Calculated properties

Q: What does HISS give for a neutral P vacancy (next to 6 Pd and 3 Sc) in ScPdP in P31m (27-atom cell)?
A: The DOS within ~0.4 eV of E<sub>F</sub> is 0.150 states/eV per atom.

Q: What does PET-OMat-S (machine-learned potential) give for a neutral P monovacancy (V<sub>P</sub>) (6-fold site) in monoclinic cesium rubidium gold phosphide Cs<sub>3</sub>RbAu<sub>2</sub>P<sub>2</sub> in No. 6 (32-atom host supercell, chemical potentials taken from the elemental phases)?
A: The defect formation energy is 2.28 eV.

Task: estimate the r²SCAN+rVV10 result for Ni replacing Pt (Ni<sub>Pt</sub>) (site 1 of 4) in tetragonal intermetallic Pt<sub>9</sub>Zn<sub>2</sub>Sn in No. 123 (1 out of 18).
Answer: DOS within ~0.4 eV of E<sub>F</sub> 0.685 states/eV per atom

Task: estimate the HSE06 hybrid DFT result for a neutral Cd interstitial (Cd<sub>i</sub>) in monoclinic MgCdSSe in No. 8 (36-atom supercell).
Answer: calculated largest spacing between adjacent energy levels near the Fermi level 1.546 eV and calculated energy gap between occupied and unoccupied states 1.181 eV

Task: estimate the RS-DDH result for rhombohedral lanthanum palladium zinc oxide La<sub>2</sub>PdZnO<sub>6</sub> in No. 148.
Answer: calculated largest spacing between adjacent energy levels near the Fermi level 2.778 eV and calculated energy gap between occupied and unoccupied states 2.778 eV

Task: estimate the HISS result for tetragonal ordered SrS<sub>0.2</sub>Se<sub>0.8</sub>(1 0 0) surface in No. 139 (slab thickness = 6.5 Å) (remark: doubtful: it includes the strain energy of another functional's geometry).
Answer: surface energy per unit area 0.87 J/m^2

Task: estimate the DFT (PBEsol) result for trigonal lanthanum copper phosphide LaCu<sub>2</sub>P<sub>2</sub> in No. 164 (remark: without LO-TO splitting).
Answer: maximum zone-center phonon frequency (no LO-TO splitting) 324 1/cm

Q: What does PET-OMat-S (machine-learned potential) give for trigonal copper germanide CuGe<sub>4</sub> in No. 152?
A: The E<sub>f</sub> is 0.18 eV atom⁻¹.